Computed values

DFT (r2SCAN) run on zinc-blende GaAs [F-43m], interstitial Fe, charge +1, 3 unpaired electrons finished: 4th to 6th shortest Fe–As interatomic distance = 2.91 Å, Fe–As stretching force constant for the 4th to 6th nearest As atoms = 0.9 eV/Å²
transition-state theory on optB88-vdW//r2SCAN+rVV10 run on amorphous SiO2 film surface with an areal OH density of 4.1/nm², reaction O-H* + Hf(NEtMe)4 → O-Hf(NEtMe)3* + HNEtMe (Hf(NEtMe)4 = tetrakis(ethylmethylamido)hafnium) at a full inhibitor layer of (dimethylamino)trimethylsilane (bound by SiMe3(NMe2) + H* → SiC3H9* + C2H7N; 2.8 per nm²), 1.45 nm² surface unit cell, gas-phase pressure of 10 Pa (remark: not checked against measurements; an unconfirmed saddle; one patch of a glass that a learned potential made; the separated products may be too high; the slab has a lower form; with estimated vibrations) finished: base-10 logarithm of the per-site net rate in s⁻¹ at 150 °C, assuming no competing reactions = -18.4, base-10 logarithm of the per-site net rate in s⁻¹ at 250 °C, assuming no competing reactions = -16.4, base-10 logarithm of the per-site net rate in s⁻¹ at 350 °C, assuming no competing reactions = -15.0
optB88-vdW//rev-vdW-DF2 run on the reaction Ti(CH3CH(CH3)O)2* → Ti(CH3CH(CH3)O)(CH3C(CH3)O)* + H* on Al-terminated Al3Ti(110) (remark: this method puts whole depositions too far uphill; the program warned about an electronic state) finished: reaction energy for separately adsorbed reactants and products = 0.65 eV
r2SCAN+rVV10 run on short-circuited metal-ferroelectric-metal capacitor of P4mm KNbO3(001) with MoO2-terminated SrMoO3(001) as the metal, 17 cation planes thick, ending in KO, cubic perovskite SrMoO3 strained to fit the film, abrupt single-domain model, planes counted from the interface that the polarization points away from (remark: not checked against measurements) finished: N(E_F) in cation plane 1 = 0.0094 per eV per cation, N(E_F) in cation plane 2 = 0.12 per eV per cation, N(E_F) in cation plane 3 = 0.0017 per eV per cation, N(E_F) in cation plane 4 = 0.022 per eV per cation, N(E_F) in cation plane 5 = 0.00031 per eV per cation, N(E_F) in cation plane 6 = 0.010 per eV per cation
r2SCAN+rVV10 on rescaled rev-vdW-DF2 geometries run on substitutional Mo on one Si site 3.1 Å below the Si-terminated PtSi(011) surface, axis convention b < a < c, Mo relaxes away from the substitutional site (remark: the same calculation in rev-vdW-DF2 missed its lab check on pure metals; a host atom moved far off its site) finished: formation energy of substitutional Mo on the Si site (referenced to the elemental solids) = 2.59 eV, segregation energy E_seg with respect to the same type of site at a depth of 5.1 Å (negative if this site is favoured) = -0.74 eV
DFT (r2SCAN) run on rock salt GaN with Mg on 16.7% of the cation sites and Si on 16.7% of the cation sites, stress-free, one quasi-random Ga32Mg8Si8N48 cell (remark: not checked against measurements) finished: lattice parameter a = 4.190 Å
DFT (r2SCAN) run on InGaZnO4 with an amorphous structure, O atom (bonded to 3 In and 1 Zn; 2.46 Å from the defect) at an O vacancy holding one H (charge -1; as H on metal; the missing O was bonded to 2 In and 1 Zn; nearest metals In at 2.0 Å, In at 2.1 Å, Zn at 2.4 Å, Ga at 2.8 Å and Ga at 2.9 Å) (remark: such values missed their lab check; a learned potential made the glass; metals trap two of the electrons, and in HSE06 such forms are almost never as stable as charge +1) finished: C_Q (e²qQ/h) of ¹⁷O = -2.71 MHz, electric field gradient asymmetry parameter = 0.72
DFT (r2SCAN) run on GaN, vacancy–B defect pair (VGa–BGa), total magnetization (μB): 1 for q = -2, 0 for q = -3 finished: mass-weighted structural difference ΔQ = (Σ m_i ΔR_i²)^½ between charge states -2 and -3 = 1.39 amu^½ Å, max. atomic displacement, -2/-3 = 0.10 Å
ωB97X-D3(BJ) run on an intermediate of the gas-phase reaction RuCp2 + SiF(OSiH3)3 → RuCpF + Si(OSiH3)3(cyclo[CHCHCHCHCH]), singlet, with both the old and the new bonds; second reactant: a molecular model of a fluoride; surface modeled: silica finished: d(Ru–C) for the bond broken by the reaction = 2.16 Å, Mayer bond order of the Ru–C bond broken in the reaction = 2.21, d(Si–F) for the bond broken by the reaction = 1.84 Å, Mayer bond order of the Si–F bond broken in the reaction = 0.61, r(Ru–F) for the bond made in the reaction = 2.10 Å, Mayer bond order of the Ru–F bond formed in the reaction = 0.32
ωB97M-V//r2SCAN+rVV10 run on amorphous HfF4 model, reaction Hf* + 4 F* + HBr(g) → Hf vacancy + HfF3Br(g) + HF(g) at a top Hf atom (originally bonded to 6 F), 1.39 nm² surface cell (remark: r2SCAN+rVV10 missed its lab check on which materials etch; one site of one small amorphous model) finished: overall reaction energy per atom removed = 3.23 eV
DD-RSH-CAM run on beta-Ga2O3 [C2/m], K at the Ga position (KGa), at the 4i position with 6 O nearest neighbours at 2.00 Å on average (remark: a further charge may be stable) finished: most positive stable charge = 0.00 e
r2SCAN+rVV10//rev-vdW-DF2 run on the reaction NH2* → NH* + H* on Si-terminated NiSi2(111) (remark: the same calculation in rev-vdW-DF2 missed its lab check) finished: reaction barrier measured from the adsorbed reactant = 1.76 eV